r2SCAN meta-GGA predicts that Ir2Si in P-62m has an epitaxial strain on ZnO(0001) at the optimal symmetry-conserving lattice match of 4.8 %, a MCIA on ZnO(0001) (mismatch ≤ 2%) of 181 Å², an in-plane strain for the best simple symmetry-conserving match to (0001)-oriented ZnO of 4.8 % and a lattice mismatch strain with the ZnO(0001) substrate at the best simple match of 4.8 %.
r2SCAN meta-GGA predicts that hexagonal zirconium mononitride in P6_3/mmc, hexagonal has an epitaxial strain on ZnO(0001) at the optimal symmetry-conserving lattice match of 0.60 %, a MCIA on ZnO(0001) (mismatch ≤ 2%) of 9.00 Å², an in-plane strain for the best simple symmetry-conserving match to (0001)-oriented ZnO of 0.60 % and a lattice mismatch strain with the ZnO(0001) substrate at the best simple match of 0.60 %.
r2SCAN meta-GGA predicts that hexagonal Ta3Re2CoSi2B in P-62m, hexagonal has an epitaxial strain on ZnO(0001) at the optimal symmetry-conserving lattice match of 1.7 %, a MCIA on ZnO(0001) (mismatch ≤ 2%) of 36 Å², an in-plane strain for the best simple symmetry-conserving match to (0001)-oriented ZnO of 1.7 % and a lattice mismatch strain with the ZnO(0001) substrate at the best simple match of 1.7 %.